Computed values

Formula, Symmetry, System, Functional, Remark, Result
m-HfO2, -, "Co(i) center, net spin 0 μB at charge -1 and 1 μB at charge -2", r2SCAN, "a lower electronic state was found; one charge is never the lowest (negative U); other motions may carry the capture; the carrier changes its orbital on the way; one vibration describes it poorly; one charge would lose its carrier to a band; the host also self-traps holes; from an extrapolated curve; such barriers missed their lab check, and real ones can be far lower", Marcus barrier for valence-band hole capture by the -2 charge state 0.64 eV
elementary step CCC* → C2* + C* on CoAl(110) with mixed Al/Co termination, -, -, harmonic transition-state theory on r2SCAN+rVV10//rev-vdW-DF2, the same calculation in rev-vdW-DF2 missed its lab check on barriers; the energy of spin polarization is rev-vdW-DF2's; the program warned about an electronic state; the slab's lower magnetic state isn't used, "200 °C forward rate constant, log10(k/s⁻¹) 0.7; 300 °C forward rate constant, log10(k/s⁻¹) 2.8; 400 °C forward rate constant, log10(k/s⁻¹) 4.3"
Σ7 (321)[-111] symmetric tilt grain boundary in bcc Nb, -, -, r2SCAN, not checked against measurements; the work of separation may be too high, work of separation into two free surfaces 3.88 J/m2
amorphous InGaZnO_x (In/Ga/Zn molar ratio 2/1/2), -, "In atom (neighbours O at 2.14, 2.16, 2.16, 2.23 and 2.27 Å; H at 1.92 Å; nearest metal Zn at 3.08 Å; 1.92 Å from the defect) at an O vacancy holding one H (charge -1; as H on metal; the missing O was bonded to 2 In and 2 Zn; nearest metals Zn at 2.0 Å, In at 2.1 Å, In at 2.3 Å, Zn at 2.4 Å and Ga at 2.7 Å)", r2SCAN ΔSCF, "not checked against measurements; a learned potential made the glass; it may ionize in a larger cell; metals trap two of the electrons, and in HSE06 such forms are almost never as stable as charge +1; without the cell's charged background, about 0.2 eV higher per unit of positive charge", ΔBE(In 3d) relative to the In mean in the defect-free film 0.19 eV
amorphous Al2O3 with 7.2 OH per nm², -, "reaction Mo(CO)6 → Mo(CO)5* + CO at a full inhibitor layer of 1,2,4-triazole (bound by triazole + OH* → C2H2N3* + H2O; 2.7 per nm²), 1.11 nm² cell, gas at 10 Pa", transition-state theory on HSE06-D3(BJ)//r2SCAN+rVV10, not checked against measurements; one patch of a glass that a learned potential made; the slab has a lower form; with estimated vibrations, "log10 of the net rate per site in s⁻¹ at 150 °C, ignoring competing reactions -10.2; log10 of the net rate per site in s⁻¹ at 250 °C, ignoring competing reactions -8.4; log10 of the net rate per site in s⁻¹ at 350 °C, ignoring competing reactions -7.1"
gas-phase reaction SiFCl3 → SiFCl2 + Cl, -, -, PBE0-D3(BJ), -, d(Si-Cl) to the leaving ligand in the reactant 2.015 Å; sum of Wiberg-Mayer bond orders to the leaving ligand 0.93; relaxed force constant of the bond that breaks 320 N/m; Bader fragment charge of the leaving ligand before dissociation -0.74 e; ΔE_elec for dissociation into unrelaxed fragments 464 kJ/mol
gas-phase dissociative ionization e⁻ + ZnMe(CH2SiMe3) → ZnMe⁺ + CH2SiMe3 + 2 e⁻, -, -, PBE0-D3(BJ)//ωB97X-D3(BJ), not checked against measurements, thermochemical onset at 0 K 10.38 eV
"a-InGaZnO4 (low density, 5.24 g/cc)", -, "O atom (bonded to 2 In, 1 Ga and 1 Zn; 3.81 Å from the defect) at an O vacancy (charge +2; the missing O was bonded to 2 In and 2 Zn; nearest metals In at 2.4 Å, Zn at 2.4 Å, Zn at 2.5 Å, In at 2.7 Å and Ga at 3.4 Å)", HSE06 on r2SCAN geometries, such values missed their lab check; a learned potential made the glass, C_Q(¹⁷O) -2.52 MHz
non-crystalline Si3N4 with 4.3 surface NH2 and 4.3 surface NH per square nanometer, -, "reaction N-H* + SiH3Cl → N-SiH3* + HCl, 1.16 nm² cell", rev-vdW-DF2//r2SCAN+rVV10, not checked against measurements; its edge-sharing tetrahedra may be unusually reactive; one patch of a glass that a learned potential made; the adsorbed by-product has given its proton to another atom; the slab has a lower form, reaction energy from the separated reactants to the adsorbed products -0.87 eV; reaction energy for desorption of the gaseous product 1.05 eV
substitutional tin (Sn_In) with additional hydrogen near the a-HfO2/a-In3GaZn2O8 heterointerface, -, 1.5 Å into the amorphous In3GaZn2O8 from interface 1, r2SCAN, one site in one model; not checked against measurements, "Eb(H) at constant q = +1 (vs. free H atom, Eb > 0 means bound) 2.32 eV; energy required to remove the H atom to a free atom, with the Fermi level at the VBM of amorphous In3GaZn2O8 4.21 eV; hydrogen binding energy (positive when bound, relative to the free atom) for a midgap Fermi level in amorphous In3GaZn2O8 3.62 eV; binding energy Eb referenced to an isolated H atom, positive for a bound state, for the Fermi level at the conduction band minimum of amorphous In3GaZn2O8 3.03 eV"
alpha-quartz O2Si, "P3221, #154", "N(i) center, in its lowest form at each charge", DD-r2SCAN, not checked against measurements, "ΔV_rel (q = -1, EF = EV) -4.2 Å^3; relaxation volume in charge state -1 with the Fermi level at the conduction band minimum -24.9 Å^3; sensitivity of the defect formation energy to biaxial tensile strain in the (001) plane, charge state -1, electron chemical potential at the VBM -16 meV/%; lowest slope of formation energy vs. tensile strain among defect orientations, uniaxial stress along [100], charge -1, Fermi level at the valence band maximum -71 meV/%; max ∂E_form/∂ε for [100] uniaxial stress, tension positive, maximum taken over orientations, charge state q = -1, εF = VBM 30 meV/%"
surface reaction COOH_ads → CO_ads + OH_ads over Mo(110), -, -, RPBE//rev-vdW-DF2, not checked against measurements, reaction energy with each species adsorbed separately -1.15 eV
Cu, Fm-3m, "cleavage through a sheet of Li on Cu sites in the (111) plane, 4.52 Li per nm² or 1 per 4 primitive cells of the plane, neutral cell, cut between atomic planes 2.06 Å apart", r2SCAN, not checked against measurements, W_sep(with Li) − W_sep(pure) per Li atom for rigid cleavage -0.19 eV; maximum traction under rigid separation 20.6 GPa; relative change in cohesive strength (peak traction) vs. the pure crystal -7.5 %
"thermal ALD of RhAl on Al/Rh-terminated RhAl(110) from RhCl3, then Al(C2H5)3", -, "doses: 10 Pa for 2 s then 100 Pa for 10 s, with 5 s purges", a mean-field microkinetic model on rev-vdW-DF2 (worse than guessing on published processes), "this model missed its lab check; growth from the precursor alone may be false; saturation is unsure, as dense layers rebuild the surface; self-limited growth, with solid C favoured; growth may be false, as a reactant would probably just condense", net areal density of Al atoms added per cycle at 200 °C 6.0 atoms/nm²; net areal density of Rh atoms added per cycle at 200 °C 6.0 atoms/nm²
"rock salt-type GaN:Mg,Ti (12.5% Mg, 12.5% Ti, relative to all cations)", -, "stress-free, one quasi-random Ga36Mg6Ti6N48 cell", PBEsol, the same calculation in r2SCAN+rVV10 missed its lab check, energy relative to the wurtzite phase 502.5 meV per formula unit
gas-phase dissociative electron attachment e⁻ + GaMe(AsH3) → Ga(AsH3)⁻ + CH3, -, -, r2SCAN-D4//ωB97X-D3(BJ), not checked against measurements, thermochemical onset at 0 K 1.73 eV